Nb4TiC2N3 (P-6m2)
functional: PBE
ΔEf: -0.80 eV/atom

Sr₃As₄ (Fdd2)
functional: PBEsol
me*: 0.31 m0

WTiCGe (R3m), fixed WTiCSi cell
functional: PBE
average nearest-neighbor distance ⟨dNN⟩: 2.253 Å
average Ge-site bond length (12 nearest neighbors): 2.909 Å

ZrCr₄N₅ (I4/mmm)
functional: r2SCAN
magnetization M: 1.13 μB/atom